Simulation summary

LaY3Zn3Ga [R-3m], R-3m order with 25% unlike pairs
functional: r2SCAN
ΔEf: -0.45 eV/atom

Ni5B2 [Cmmm], spins ferromagnetic
functional: PBEsol
ΔEf: -0.14 eV/atom

Ir2Co2NiAl5 [C2/m]
functional: PET-OMat-S (machine-learned potential)
ΔEf: -0.73 eV/atom

Ag2 Ca1 Cl4 [C2/m]
functional: LAK
remark: doubtful: it includes the strain energy of another functional's geometry
ΔEf: -1.66 eV/atom

ScTiMn4 [P4/mmm]
functional: LDA
remark: doubtful: it includes the strain energy of another functional's geometry
ΔEf: -0.07 eV/atom

As6 Ga2 Sb3 Sc1 [P3m1]
functional: r2SCAN-L
remark: doubtful: it includes the strain energy of another functional's geometry
ΔEf: -0.16 eV/atom

Al2 Co5 V1 [R-3m]
functional: MACE-MPA-0 (machine-learned potential)
ΔEf: -0.33 eV/atom

Fe1 Ga1 Ni2 [P4/mmm]
functional: MACE-MPA-0 (machine-learned potential)
ΔEf: -0.20 eV/atom

Ni5AgCu4Bi2 [Cm]
functional: MACE-MPA-0 (machine-learned potential)
ΔEf: 0.18 eV/atom

Cu1 N2 Sb1 [I-42d]
functional: LDA
remark: doubtful: it includes the strain energy of another functional's geometry
ΔEf: 0.35 eV/atom

Nb1 S2 [Pa-3]
functional: rMS-RPBEl
remark: doubtful: it includes the strain energy of another functional's geometry
ΔEf: -0.46 eV/atom
experimental value: Nb1 S2 (phase not stated): formation enthalpy = -356 kJ/mol, or -1.23 eV/atom (298.15 K)

La2NAs [P4/nmm]
functional: r2SCAN
ΔEf: -1.65 eV/atom

Nb1 Pd12 Sb2 Zr1 [I4/mmm]
functional: rev-vdW-DF2
remark: doubtful: it includes the strain energy of another functional's geometry
ΔEf: -0.48 eV/atom

C10H10AuN2S8 [P-1]
functional: r2SCAN+D3(BJ)
ΔEf: -0.03 eV/atom

Ca1 Cu2 F8 Sr1 [I422]
functional: PBEsol
ΔEf: -2.70 eV/atom

HfV3C3Si [R3m]
functional: PBEsol
ΔEf: -0.58 eV/atom

C4H6 [C2/m]
functional: r2SCAN
remark: doubtful: it includes the strain energy of another functional's geometry
ΔEf: 0.01 eV/atom

Ge3 Pt2 Sc2 [Cmcm]
functional: BLYP
remark: doubtful: it includes the strain energy of another functional's geometry
ΔEf: -0.60 eV/atom

TiCu2Al [P63/mmc]
functional: SOGGA
ΔEf: -0.26 eV/atom

Mn2Pt2PdNi [P4mm]
functional: PBEsol
ΔEf: -0.13 eV/atom

O1 Sc6 [P-31m]
functional: LDA
remark: doubtful: it includes the strain energy of another functional's geometry
ΔEf: -0.96 eV/atom

C1 Ga4 O4 [Cmc21]
functional: PBEsol+D3(BJ)
remark: doubtful: it includes the strain energy of another functional's geometry
ΔEf: -1.38 eV/atom

Br2 Cl1 Tl3 [P-3m1]
functional: SevenNet-l3i5 (machine-learned potential)
ΔEf: -0.99 eV/atom

Co1 Li1 Si1 Zr1 [F-43m]
functional: MACE-MPA-0+D3(BJ) (machine-learned potential)
ΔEf: -0.67 eV/atom